First-principles data

Q: What does HSE06 ΔSCF on r2SCAN geometries give for Al on Y's site next to interstitial O in cubic Y2O3 [Ia-3] (charge +2, on the Y site with 6 O at 2.25 to 2.33 Å, atom: Y with 6 O at 2.19 to 2.69 Å, 3.6 Å from the defect) (remark: such values missed their lab check, which had only other elements)?
A: The core-level Y 3d binding-energy shift (relative to the same site in the perfect crystal) is 0.93 eV and the core-level Y 3d binding-energy shift (relative to the mean over Y's sites in the perfect crystal) is 0.90 eV.